crystal & case & theory & remark & onset of the O K-edge absorption (where the cross-section reaches 0.25 Mb) [eV] & centroid of the O K-edge absorption (over 528 to 548 eV) [eV] & peak energy of the O K-edge absorption (1st of 3 peaks) [eV] & peak energy of the O K-edge absorption (2nd of 3 peaks) [eV] & peak energy of the O K-edge absorption (3rd of 3 peaks) [eV] \\
\hline
amorphous InGaZnO4 of low density (5.24 g/cm³) & O atom (neighbours Ga at 1.84 Å (which has 4 O), Zn at 1.89 Å (4 O), In at 2.20 Å (5 O)), defect-free, quenched sample 4, 1 eV broadening, energy scale calibrated to ZnO's measured peak & LAK with a full core hole on r2SCAN geometries & such values missed their lab check; a learned potential made the glass & 531.54 & 538.28 & 534.9 & 537.1 & 540.9 \\